Relaxed structures from a DFT study of interstitial La at the perfect screw dislocation in Si (Fd-3m)

They can include metastable forms and reference structures, such as a clean host or a free molecule. Learned potentials proposed many of the starting structures, and made any amorphous part.

The defect in the dipole's cell (LaSi576), relaxed in r2SCAN:
577
Lattice="20.3435 -18.8596 1.9249 19.8426 18.8596 -1.9245 0 0 15.3992" pbc="T T T"
Si 28.843 9.887 -0.828
Si 13.277 8.958 -0.712
Si 13.274 6.603 -0.635
Si 26.596 6.761 -0.609
Si 26.619 9.108 -0.643
Si 15.501 9.748 -0.577
Si 15.508 12.099 -0.581
Si 19.958 9.031 -0.478
Si 22.175 9.845 -0.49
Si 22.178 12.202 -0.472
Si 17.72 12.919 -0.48
Si 24.397 13.017 -0.537
Si 17.75 5.862 -0.449
Si 24.392 5.934 -0.445
Si 19.963 6.676 -0.412
Si 17.713 15.274 -0.39
Si 17.779 3.509 -0.292
Si 24.375 3.578 -0.297
Si 19.924 16.09 -0.338
Si 22.183 2.753 -0.242
Si 30.794 3.729 -0.131
Si 19.877 18.441 -0.125
Si 15.734 0.351 -0.018
Si 22.27 0.399 -0.03
Si 34.535 3.421 0.047
Si 13.571 -0.466 0.054
Si 26.659 -0.382 0.052
Si 5.612 0.436 0.061
Si 28.785 0.52 0.312
Si 5.512 2.781 0.325
Si 24.636 -3.52 0.401
Si 13.506 -2.824 0.368
Si 26.857 -2.711 0.537
Si 7.737 3.504 0.588
Si 11.295 -6.017 0.749
Si 11.318 -3.7 0.66
Si 7.715 5.878 0.688
Si 29.137 -6.68 0.818
Si 9.927 6.648 1.037
Si 9.921 9.011 0.953
Si 9.032 -6.63 1.116
Si 31.351 -5.909 1.137
Si 29.926 6.841 1.106
Si 29.973 9.161 1.075
Si 31.35 -3.534 1.196
Si 12.155 9.758 1.166
Si 33.603 -2.853 1.34
Si 12.203 2.667 1.343
Si 14.4 5.835 1.34
Si 27.699 6.047 1.316
Si 25.521 9.867 1.324
Si 25.53 12.229 1.348
Si 14.382 12.891 1.313
Si 6.762 -2.661 1.4
Si 27.538 3.726 1.434
Si 16.621 6.632 1.444
Si 16.617 8.986 1.374
Si 23.299 9.067 1.427
Si 18.833 9.798 1.437
Si 18.832 12.153 1.449
Si 4.543 -3.482 1.503
Si 33.509 -0.518 1.532
Si 14.418 3.477 1.495
Si 21.085 5.894 1.528
Si 23.299 6.709 1.49
Si 21.047 12.963 1.465
Si 10.29 -0.556 1.606
Si 21.032 15.315 1.571
Si 18.906 2.719 1.67
Si 25.422 2.784 1.666
Si 21.114 3.538 1.682
Si 35.713 0.347 1.763
Si 23.319 -0.403 1.949
Si 12.408 0.344 1.887
Si 2.22 0.408 1.859
Si 18.984 0.369 1.926
Si 25.482 0.418 1.892
Si 16.779 -0.447 1.966
Si 6.686 -0.336 2.018
Si 35.677 2.71 1.987
Si 19.237 -16.139 2.06
Si 21.427 -15.314 2.132
Si 21.27 -3.562 2.217
Si 16.832 -2.8 2.194
Si 4.394 3.571 2.247
Si 30.918 3.688 2.226
Si 21.358 -12.962 2.304
Si 16.879 -12.264 2.345
Si 19.081 -6.725 2.337
Si 21.3 -5.915 2.348
Si 14.621 -3.602 2.299
Si 23.48 -2.745 2.266
Si 14.654 -13.091 2.427
Si 23.573 -12.154 2.388
Si 16.867 -9.899 2.416
Si 23.567 -9.798 2.429
Si 19.09 -9.083 2.371
Si 14.631 -5.956 2.429
Si 25.788 -6.636 2.507
Si 10.154 -2.775 2.528
Si 25.786 -8.99 2.566
Si 28.036 -3.498 2.566
Si 8.826 2.865 2.638
Si 12.394 -9.081 2.659
Si 12.413 -6.735 2.657
Si 28.025 -5.869 2.686
Si 28.775 0.568 2.832
Si 32.816 2.481 2.804
Si 8.719 0.561 2.925
Si 31.118 5.969 2.914
Si 11.057 5.843 3.031
Si 32.501 -6.749 3.062
Si 7.922 -5.852 3.111
Si 13.269 8.993 3.142
Si 28.865 9.86 3.065
Si 7.944 -3.485 3.188
Si 30.253 -2.766 3.151
Si 28.785 2.876 3.195
Si 11.068 3.478 3.175
Si 13.278 6.63 3.221
Si 26.633 9.101 3.245
Si 34.727 -3.618 3.287
Si 26.626 6.746 3.295
Si 15.495 9.773 3.272
Si 15.492 12.129 3.267
Si 24.395 13.004 3.299
Si 17.743 5.852 3.395
Si 24.413 5.933 3.427
Si 19.957 6.669 3.431
Si 19.955 9.025 3.366
Si 22.172 9.838 3.353
Si 22.176 12.194 3.371
Si 17.71 12.933 3.37
Si 36.933 -2.796 3.457
Si 3.397 -2.721 3.474
Si 32.537 0.275 3.525
Si 15.553 2.683 3.478
Si 17.765 3.497 3.545
Si 17.697 15.29 3.461
Si 19.91 16.098 3.517
Si 36.906 -0.438 3.641
Si 22.217 2.754 3.649
Si 24.419 3.579 3.608
Si 39.113 0.369 3.741
Si 3.254 -0.381 3.784
Si 26.755 -0.346 3.758
Si 15.603 0.341 3.839
Si 19.851 18.449 3.751
Si 13.38 -0.475 3.936
Si 20.097 -0.422 3.88
Si 5.417 0.437 3.88
Si 22.287 0.4 3.87
Si 22.54 -16.101 4.036
Si 18.08 -15.374 3.979
Si 34.576 3.497 3.994
Si 17.948 -3.589 4.133
Si 20.159 -2.774 4.115
Si 30.411 -0.533 4.065
Si 18.011 -13.026 4.24
Si 20.226 -12.196 4.24
Si 24.634 -3.499 4.247
Si 13.492 -2.819 4.218
Si 5.495 2.794 4.178
Si 24.696 -12.937 4.313
Si 20.218 -9.84 4.296
Si 22.441 -9.03 4.339
Si 15.751 -6.749 4.337
Si 22.435 -6.672 4.296
Si 17.97 -5.945 4.258
Si 13.533 -12.26 4.429
Si 15.754 -9.108 4.36
Si 24.658 -5.862 4.39
Si 26.857 -2.679 4.36
Si 26.916 -12.154 4.49
Si 13.531 -9.903 4.514
Si 26.911 -9.8 4.506
Si 11.258 -3.531 4.476
Si 7.674 3.682 4.475
Si 11.259 -5.905 4.588
Si 7.673 6 4.553
Si 29.138 -9.047 4.749
Si 29.142 -6.689 4.673
Si 9.925 9.022 4.804
Si 9.923 6.664 4.882
Si 30.031 9.024 4.928
Si 9.039 -6.637 4.998
Si 31.392 -6.016 4.972
Si 31.41 -3.692 5.018
Si 30.011 6.636 5.027
Si 12.152 9.776 5.041
La 31.112 3.576 5.142
Si 33.621 -2.85 5.199
Si 6.771 -2.69 5.215
Si 12.215 2.637 5.22
Si 14.4 5.822 5.186
Si 27.769 5.911 5.188
Si 16.618 8.984 5.213
Si 25.5 9.89 5.171
Si 25.514 12.242 5.199
Si 14.378 12.907 5.18
Si 4.55 -3.5 5.338
Si 14.429 3.459 5.347
Si 27.825 3.539 5.346
Si 16.621 6.627 5.289
Si 23.285 6.715 5.336
Si 23.287 9.071 5.274
Si 18.835 9.798 5.281
Si 18.836 12.155 5.291
Si 21.055 12.966 5.309
Si 33.715 -0.505 5.398
Si 8.701 0.528 5.441
Si 21.073 5.897 5.372
Si 21.043 15.322 5.411
Si 18.879 2.716 5.51
Si 25.585 2.763 5.528
Si 21.078 3.542 5.523
Si 35.864 0.344 5.613
Si 6.579 -0.366 5.719
Si 18.96 0.365 5.749
Si 25.693 0.418 5.725
Si 16.772 -0.455 5.767
Si 23.458 -0.387 5.798
Si 2.213 0.408 5.76
Si 19.222 -16.138 5.876
Si 12.305 0.313 5.881
Si 35.767 2.7 5.857
Si 21.42 -15.322 5.968
Si 16.822 -2.805 6.034
Si 21.363 -12.969 6.147
Si 14.613 -3.616 6.143
Si 21.287 -3.547 6.071
Si 23.505 -2.731 6.125
Si 4.38 3.57 6.102
Si 16.877 -12.242 6.205
Si 23.579 -12.161 6.235
Si 19.094 -9.071 6.224
Si 19.088 -6.714 6.191
Si 21.309 -5.903 6.2
Si 14.635 -13.033 6.315
Si 16.87 -9.882 6.271
Si 23.567 -9.806 6.276
Si 14.63 -5.972 6.27
Si 8.835 2.751 6.343
Si 25.793 -9.022 6.409
Si 25.785 -6.659 6.35
Si 28.008 -3.501 6.395
Si 12.41 -9.105 6.48
Si 12.403 -6.743 6.46
Si 28.009 -5.87 6.53
Si 10.162 -2.886 6.519
Si 30.364 -0.543 6.598
Si 10.27 -0.58 6.783
Si 30.261 -2.863 6.865
Si 11.04 5.839 6.872
Si 28.86 9.848 6.864
Si 32.496 -6.728 6.958
Si 7.896 -5.831 6.96
Si 11.036 3.472 6.996
Si 13.276 8.959 6.984
Si 7.909 -3.473 7.062
Si 31.119 5.926 7.078
Si 13.273 6.604 7.063
Si 26.614 6.741 7.101
Si 26.629 9.091 7.052
Si 15.498 9.754 7.114
Si 15.504 12.107 7.107
Si 34.714 -3.597 7.166
Si 32.732 2.496 7.23
Si 17.748 5.861 7.244
Si 19.956 9.033 7.216
Si 22.173 9.846 7.204
Si 22.177 12.203 7.223
Si 17.718 12.921 7.216
Si 24.397 13.017 7.158
Si 36.927 -2.796 7.324
Si 3.417 -2.723 7.313
Si 32.51 0.198 7.274
Si 15.569 2.691 7.338
Si 24.404 5.925 7.254
Si 19.961 6.677 7.281
Si 17.711 15.276 7.307
Si 17.773 3.508 7.4
Si 24.412 3.571 7.407
Si 19.922 16.092 7.359
Si 36.895 -0.446 7.547
Si 22.207 2.75 7.453
Si 28.827 2.816 7.473
Si 3.387 -0.379 7.64
Si 39.085 0.373 7.619
Si 19.875 18.443 7.572
Si 20.072 -0.423 7.704
Si 15.732 0.349 7.679
Si 22.277 0.397 7.671
Si 18.121 -15.353 7.82
Si 13.57 -0.469 7.752
Si 26.678 -0.374 7.766
Si 5.609 0.44 7.76
Si 22.519 -16.098 7.893
Si 34.709 3.476 7.853
Si 17.938 -3.586 7.979
Si 20.15 -2.774 7.959
Si 5.509 2.783 8.021
Si 18.025 -13.009 8.088
Si 20.238 -12.19 8.082
Si 20.224 -9.836 8.143
Si 22.436 -6.675 8.146
Si 17.961 -5.944 8.108
Si 24.643 -3.515 8.103
Si 13.506 -2.828 8.067
Si 28.805 0.524 8.071
Si 24.695 -12.936 8.172
Si 15.746 -9.112 8.221
Si 22.444 -9.03 8.186
Si 15.74 -6.75 8.192
Si 24.659 -5.873 8.237
Si 26.867 -2.707 8.242
Si 30.969 3.644 8.194
Si 7.735 3.504 8.286
Si 13.503 -12.256 8.35
Si 26.908 -12.135 8.389
Si 13.506 -9.88 8.388
Si 26.907 -9.785 8.383
Si 11.299 -6.026 8.447
Si 11.319 -3.707 8.357
Si 7.714 5.878 8.386
Si 29.138 -6.675 8.519
Si 29.141 -9.039 8.601
Si 9.926 6.646 8.736
Si 9.921 9.009 8.652
Si 9.04 -6.657 8.805
Si 31.354 -5.903 8.836
Si 29.973 9.159 8.786
Si 31.354 -3.526 8.904
Si 29.914 6.84 8.901
Si 12.154 9.754 8.864
Si 12.203 2.666 9.041
Si 14.399 5.835 9.037
Si 27.691 6.042 9.046
Si 25.519 9.864 9.015
Si 25.53 12.227 9.039
Si 14.388 12.867 9.014
Si 33.601 -2.832 9.095
Si 6.76 -2.658 9.094
Si 16.621 6.631 9.137
Si 16.617 8.985 9.064
Si 23.296 9.066 9.118
Si 18.832 9.798 9.133
Si 18.832 12.153 9.146
Si 4.542 -3.482 9.198
Si 14.417 3.477 9.193
Si 27.575 3.725 9.219
Si 21.08 5.894 9.219
Si 23.294 6.709 9.181
Si 21.047 12.963 9.161
Si 10.289 -0.558 9.302
Si 33.522 -0.49 9.296
Si 21.033 15.315 9.267
Si 18.899 2.719 9.358
Si 25.444 2.784 9.376
Si 21.105 3.538 9.364
Si 35.743 0.333 9.474
Si 12.408 0.343 9.585
Si 2.218 0.409 9.557
Si 18.982 0.369 9.622
Si 25.488 0.419 9.6
Si 19.206 -16.133 9.747
Si 16.777 -0.448 9.663
Si 23.324 -0.4 9.652
Si 6.685 -0.334 9.714
Si 21.406 -15.313 9.826
Si 35.769 2.683 9.752
Si 21.273 -3.558 9.916
Si 16.831 -2.8 9.892
Si 4.39 3.572 9.941
Si 21.355 -12.961 10
Si 19.086 -6.717 10.038
Si 21.304 -5.91 10.048
Si 14.62 -3.603 9.998
Si 23.483 -2.742 9.966
Si 16.898 -12.237 10.057
Si 23.571 -12.155 10.085
Si 16.879 -9.88 10.124
Si 23.565 -9.798 10.127
Si 19.099 -9.072 10.072
Si 14.631 -5.957 10.129
Si 14.679 -13.05 10.175
Si 25.787 -6.637 10.207
Si 10.154 -2.777 10.223
Si 25.784 -8.992 10.265
Si 28.034 -3.502 10.273
Si 8.827 2.864 10.335
Si 12.395 -9.083 10.37
Si 12.413 -6.736 10.36
Si 28.022 -5.871 10.387
Si 8.719 0.561 10.622
Si 28.781 0.59 10.584
Si 30.927 3.713 10.612
Si 11.057 5.841 10.73
Si 31.097 6.031 10.736
Si 32.501 -6.755 10.761
Si 7.921 -5.855 10.795
Si 13.27 8.989 10.842
Si 28.847 9.893 10.759
Si 7.942 -3.487 10.875
Si 30.25 -2.773 10.854
Si 11.069 3.476 10.874
Si 13.278 6.627 10.92
Si 26.621 9.112 10.942
Si 34.742 -3.651 10.999
Si 28.771 2.89 11.037
Si 26.597 6.76 11.006
Si 15.501 9.755 10.97
Si 22.171 9.838 11.048
Si 15.503 12.104 10.964
Si 24.395 13.004 10.993
Si 17.742 5.854 11.091
Si 24.39 5.937 11.122
Si 19.956 6.67 11.126
Si 19.954 9.025 11.062
Si 22.176 12.194 11.067
Si 17.715 12.924 11.072
Si 36.942 -2.811 11.165
Si 3.397 -2.721 11.171
Si 15.553 2.684 11.175
Si 17.764 3.498 11.24
Si 17.706 15.28 11.167
Si 19.916 16.093 11.218
Si 32.552 0.28 11.32
Si 22.188 2.754 11.331
Si 24.376 3.583 11.289
Si 36.918 -0.456 11.356
Si 39.122 0.363 11.445
Si 3.254 -0.381 11.481
Si 26.755 -0.344 11.471
Si 15.603 0.342 11.537
Si 19.857 18.442 11.456
Si 13.38 -0.473 11.634
Si 20.091 -0.421 11.577
Si 5.417 0.437 11.577
Si 22.278 0.402 11.566
Si 22.535 -16.1 11.727
Si 18.118 -15.357 11.711
Si 34.684 3.485 11.707
Si 17.947 -3.587 11.832
Si 20.158 -2.772 11.813
Si 30.414 -0.553 11.765
Si 20.24 -12.19 11.942
Si 24.632 -3.5 11.949
Si 13.491 -2.817 11.917
Si 32.553 2.562 11.938
Si 5.495 2.794 11.872
Si 18.025 -13.008 11.951
Si 24.695 -12.937 12.01
Si 20.224 -9.835 11.998
Si 22.445 -9.028 12.04
Si 15.753 -6.742 12.04
Si 22.436 -6.671 11.996
Si 17.971 -5.941 11.958
Si 15.755 -9.099 12.068
Si 24.657 -5.862 12.09
Si 26.853 -2.678 12.063
Si 13.52 -12.245 12.173
Si 26.915 -12.157 12.189
Si 13.531 -9.891 12.233
Si 26.908 -9.804 12.205
Si 11.257 -3.526 12.173
Si 7.674 3.681 12.172
Si 11.255 -5.897 12.287
Si 7.672 5.998 12.252
Si 29.135 -9.053 12.448
Si 29.138 -6.697 12.372
Si 9.924 9.017 12.504
Si 9.922 6.66 12.581
Si 29.987 9.085 12.631
Si 9.028 -6.617 12.688
Si 31.389 -6.031 12.673
Si 31.404 -3.712 12.72
Si 29.956 6.734 12.698
Si 12.152 9.768 12.742
Si 33.634 -2.921 12.915
Si 6.771 -2.691 12.909
Si 12.218 2.637 12.921
Si 14.402 5.822 12.887
Si 27.742 5.926 12.886
Si 16.621 8.98 12.918
Si 25.492 9.899 12.871
Si 25.51 12.249 12.898
Si 14.391 12.863 12.88
Si 4.551 -3.5 13.034
Si 14.433 3.46 13.048
Si 27.714 3.555 13.032
Si 16.624 6.624 12.992
Si 23.273 6.719 13.036
Si 23.282 9.075 12.974
Si 18.839 9.794 12.983
Si 18.84 12.15 12.994
Si 21.058 12.962 13.01
Si 33.743 -0.597 13.118
Si 8.702 0.528 13.14
Si 21.065 5.899 13.072
Si 21.047 15.318 13.114
Si 18.872 2.719 13.208
Si 25.51 2.782 13.209
Si 21.068 3.544 13.218
Si 35.869 0.335 13.318
Si 6.579 -0.367 13.415
Si 18.958 0.368 13.448
Si 25.667 0.434 13.419
Si 16.771 -0.452 13.466
Si 23.445 -0.389 13.495
Si 2.217 0.405 13.462
Si 19.252 -16.144 13.595
Si 12.306 0.314 13.581
Si 35.833 2.7 13.573
Si 21.441 -15.323 13.673
Si 16.822 -2.802 13.733
Si 21.37 -12.97 13.85
Si 14.613 -3.61 13.843
Si 21.283 -3.547 13.77
Si 23.499 -2.732 13.824
Si 4.391 3.568 13.803
Si 16.886 -12.228 13.909
Si 23.584 -12.162 13.936
Si 19.099 -9.066 13.925
Si 19.09 -6.71 13.891
Si 21.31 -5.902 13.9
Si 14.663 -13.04 14.025
Si 16.877 -9.872 13.975
Si 23.567 -9.808 13.977
Si 14.628 -5.964 13.971
Si 8.835 2.751 14.042
Si 25.792 -9.026 14.109
Si 25.781 -6.665 14.05
Si 27.999 -3.513 14.093
Si 12.386 -9.086 14.184
Si 12.4 -6.73 14.16
Si 28.004 -5.879 14.229
Si 10.161 -2.883 14.219
Si 30.351 -0.574 14.269
Si 32.551 2.5 14.42
Si 10.27 -0.578 14.484
Si 30.248 -2.882 14.563
Si 11.04 5.838 14.573
Si 31.074 5.976 14.597
Si 32.497 -6.738 14.659
Si 7.891 -5.821 14.66
Si 11.036 3.471 14.695
Si 7.907 -3.467 14.762
Si 34.739 -3.657 14.861
Si 32.483 0.205 14.907
Si 36.932 -2.804 15.026
Si 3.421 -2.726 15.014
Si 15.573 2.692 15.042
Si 28.686 2.791 15.032
Si 3.39 -0.382 15.342
Si 36.895 -0.449 15.255
Si 39.088 0.367 15.322
Si 20.068 -0.423 15.404
Si 18.168 -15.352 15.545
Si 22.534 -16.101 15.597
Si 17.938 -3.585 15.679
Si 20.148 -2.773 15.659
Si 18.036 -13.008 15.787
Si 20.246 -12.189 15.784
Si 20.227 -9.836 15.844
Si 22.434 -6.676 15.846
Si 17.961 -5.942 15.808
Si 24.697 -12.937 15.874
Si 15.742 -9.105 15.918
Si 22.445 -9.03 15.887
Si 15.741 -6.745 15.891
Si 24.656 -5.876 15.937
Si 13.49 -12.243 16.021
Si 26.909 -12.136 16.089
Si 13.505 -9.875 16.074
Si 26.907 -9.787 16.084
Si 29.14 -9.043 16.3
